First-principles data

In2O6SbSc in R3, SL with (m, n) = (2, 2) by HSE06 -> computed energy gap 2.48 eV
hafnium diantimonide in P4/nmm by HSE06 -> near-Fermi-level density of states (DOS, window half-width ≈ 0.4 eV) 0.290 states/eV per atom
ordered ScTa0.5Nb0.5N2 in P3m1, SL with (m, n) = (3, 3) by PBEsol -> ΔE_f -1.74 eV atom⁻¹
Cs2NiPdSe4Tl2 in Pmm2, SL with (m, n) = (1, 1) by r²SCAN+rVV10 -> ΔE_f -0.69 eV atom⁻¹
nickel(II) telluride, sheet, untwisted bilayer, Te over a subsurface Te site of the other layer by rVV10 (remark: doubtful) -> WF 4.73 eV
HfZrCS in P-6m2 by PBEsol -> volume per atom 14.8 Å^3/atom
Zr2Ta2FeCo intermetallic in P422, SL with (m, n) = (2, 2) by r²SCAN -> ΔE_f -0.03 eV atom⁻¹
vanadium tungsten boride VWB4 in Pmmm, SL with (m, n) = (1, 1) by HSE06 -> computed energy gap 0.00 eV
TiTaMoCo intermetallic in Imm2 by r²SCAN (remark: doubtful) -> ΔE_f -0.09 eV atom⁻¹
magnesium aluminum yttrium carbide MgAlY6C2 in P4/mmm, SL with (m, n) = (2, 2) by r²SCAN -> near-Fermi-level density of states (DOS, window half-width ≈ 0.4 eV) 0.609 states/eV per atom
VPdPt4 intermetallic in C2/m by HISS+SOC -> computed energy gap 0.00 eV
AgH4Li3S2Se2 in P2, SL with (m, n) = (2, 2) by PET-OMat-S (machine-learned potential) -> ΔE_f -0.57 eV atom⁻¹
Mg4S2SeTe in P-4m2 by PET-OMat-S (machine-learned potential) -> VRH shear modulus G 14.40 GPa, Hill-averaged Young's modulus 39.06 GPa, single-crystal elastic constant C11 70.69 GPa, single-crystal elastic constant C12 26.15 GPa, single-crystal elastic constant C13 39.98 GPa, single-crystal elastic constant C33 53.65 GPa
TiAu2 intermetallic in I4/mmm by vdW-DF-cx (remark: doubtful: it includes the strain energy of another functional's geometry) -> ΔE_f -0.45 eV atom⁻¹
TaPt3 intermetallic in P-6m2 by HISS -> near-Fermi-level density of states (DOS, window half-width ≈ 0.4 eV) 0.377 states/eV per atom
ordered In0.5Ga0.25Al0.25Sb0.5As0.5 in Cm, SL with (m, n) = (4, 4) by r²SCAN -> volume per atom 28.7 Å^3/atom